Computed values

| Compound | Space group | Case | Method | E_surf [J m-2] |
|---|---|---|---|---|
| Ge2 Ir1 Ni1 | Pmc21, No. 26 | (110) face, 9.1-Å-thick slab | DFT-PBEsol | 1.57 |
| P1 Sc1 Ti1 | P4/nmm, No. 129 | (001) face, 14.1-Å-thick slab | PET-OMAD-S (machine-learned potential) | 1.07 |